| crystal | symmetry | system | theory | electronic density of states near the Fermi level (within about 0.4 eV) [states/eV per atom] |
|---|---|---|---|---|
| MgScTi4Ni6 | I4/mmm, No. 139 | - | OFR2 | 0.969 |
| Au5In6Sb4 | P1, No. 1 | neutral In_Au defect (site 4 of 5), 30-atom simulation cell | DFT (PBEsol) | 0.374 |